Simulation summary

Ni3RuGe4 in Pm, uniaxial [001] strain of +2.4% by GGA-PBEsol -> DOS within ~0.2 eV of E_F 0.285 states/eV per atom, ΔE vs. the undeformed cell 3.743 meV per atom, uniaxial stress (tension positive) 3.815 GPa
Co4GeSi in P-6m2, pressurized to 6 GPa by DFT-LDA -> DOS within ~0.2 eV of E_F 0.915 states/eV per atom
CoRhRuTa in Pmmm, uniaxial [010] strain of +1.5% by GGA-PBEsol -> DOS within ~0.2 eV of E_F 0.909 states/eV per atom, avg. Fermi velocity v_F 3.788 10⁵ m/s, ΔE vs. the undeformed cell 2.372 meV per atom, uniaxial stress (tension positive) 3.759 GPa
FeCo2Pt in P2/m, +3.38% shear strain between [010] and [100] by revPBE -> DOS within ~0.2 eV of E_F 0.897 states/eV per atom, avg. Fermi velocity v_F 2.976 10⁵ m/s, spin polarization near E_F -62.85 %, maximum local spin moment 2.717 Bohr magnetons